transition-state theory on r²SCAN+rVV10 (no better than guessing on published processes) run on bare Cu(111) vs. methylated a-SiO2 as a SiOCH model (2.8 nm⁻² Si-CH3, 1.4 nm⁻² OH), initial uptake of tetrakis(ethylmethylamido)hafnium with no inhibitor, partial pressure of the precursor: 10 Pa (remark: this method missed its lab check on sticking probabilities; first steps on ideal surfaces, not a film's selectivity; one patch of a glass that a learned potential made; the slab may have a lower form; this approach missed its lab check on selectivity; uptake on Cu(111) may be too high; uptake on SiOCH may be too high) finished: log10 of the Cu(111)/SiOCH uptake rate ratio at 150 °C = 0.0, log10 of the Cu(111)/SiOCH uptake rate ratio at 250 °C = 0.0, log10 of the Cu(111)/SiOCH uptake rate ratio at 350 °C = 0.0